rhombohedral BiInTeSe2 (space group No. 160) was studied in HSE06 with spin-orbit coupling, where its uniaxial share of the spin texture around the valence band maximum, calculated with HSE06 equals 50 %, its HSE06 spin-splitting energy ΔE at the VBM equals 158 meV, its Rashba spin-orbit coupling parameter at the top of the valence band in HSE06 equals 2.12 eV Å, its overall single-axis fraction of the VBM spin texture (HSE06) equals 50 % and its valley splitting Δv of the valence band edge at the HSE06 level equals 0.000 meV.
Within HSE06 with spin-orbit coupling, monoclinic ordered Cs0.5K0.5SnAs (space group No. 6) is found to have a uniaxial share of the spin texture around the valence band maximum, calculated with HSE06 of 91 %, a HSE06 spin-splitting energy ΔE at the VBM of 23 meV, a Rashba spin-orbit coupling parameter at the top of the valence band in HSE06 of 0.21 eV Å, an overall single-axis fraction of the VBM spin texture (HSE06) of 90 % and a valley splitting Δv of the valence band edge at the HSE06 level of 0.000 meV.